compound, symmetry, system, theory, remark, maximum zone-center phonon frequency (no LO-TO splitting) [cm^-1]
MgHfO3 (magnesium hafnate), Cmcm, -, PBEsol, without LO-TO splitting, 689
Bi2CsF7, Cmmm, -, r²SCAN+D3(BJ)-ATM, without LO-TO splitting, 455
Zn2NiRu, P4/mmm, at the lattice parameters of FeNiZn2, PBEsol, without LO-TO splitting, 291
WMoSn, I4/mmm, "+1% biaxial strain in the (001) plane, other dimensions held", PBEsol, without LO-TO splitting, 245
SnGa2HgAs4, I-42m, -, r²SCAN, without LO-TO splitting, 244
Au2In2TeSe3, C2, -, MACE-MPA-0 (machine-learned potential), without LO-TO splitting, 186
MoNbS2Se2, P-6m2, -, rVV10, without LO-TO splitting, 375
Ni3PdIn8, Pm-3m, -, MACE-MPA-0 (machine-learned potential), without LO-TO splitting, 168
In2Zn3O6, R3m, (0001)-plane biaxial strain: +3%, HSE06, without LO-TO splitting, 623
BeLiAs, P63/mmc, -, PET-OMat-S (machine-learned potential), without LO-TO splitting, 604
Ca4H6BrCl, C2/m, (010)-plane biaxial strain: +0.75%, r²SCAN+D3(BJ), without LO-TO splitting, 1171
HfTeHBr, R3m, -, HSE06+D3(BJ), without LO-TO splitting, 1171